{"formula": "amorphous Si2N2O with 1.7 NH2, 3.4 OH and 3.4 NH per nm²", "case": "reaction N-H* + Hf(MeCp)2Me(OMe) → N-Hf(MeCp)2Me* + MeOH (Hf(MeCp)2Me(OMe) = methoxo(methyl)bis(methylcyclopentadienyl)hafnium), 1.18 nm² cell", "xc": "r2SCAN+rVV10", "remark": "its edge-sharing tetrahedra may be unusually reactive; one patch of a glass that a learned potential made; the slab has a lower form", "length of the new Hf-N bond in the product [Å]": 2.08}
{"formula": "(101)-oriented α-cristobalite SiO2 capped with 4.9 NH2 per nm² of surface", "case": "reaction N-H* + HfCp(NMe2)3 → N-Hf(C5H5)(NMe2)2* + HNMe2 (HfCp(NMe2)3 = (cyclopentadienyl)tris(dimethylamido)hafnium), lateral cell area: 1.63 nm²", "xc": "r2SCAN+rVV10", "remark": "the slab has a lower form; the surface is metastable, as it has a lower form", "length of the new Hf-N bond in the product [Å]": 2.06}